Computed values

According to DFT (r2SCAN), La2CuGa3 in P-6m2 has an unscreened free-carrier plasma energy ħω_p of 3.22 eV, a lowest bare plasma energy over all polarisations of 2.54 eV, an energy of the lowest plasmon mode of 12.69 eV, a LSPR quality factor −ε′/ε″ (λ = 633 nm) of 0.15, a solar absorptance of an opaque sample of 46 % and a visible light transmittance of a 10 nm film of 33 %. According to DFT (r2SCAN), Co3Ga3Ge (cobalt gallium germanide) in R-3m, No. 166 has an average Bader volume of Co of 12.2 Å³, an average Bader volume of Ga of 13.0 Å³ and an average Bader volume of Ge of 15.2 Å³.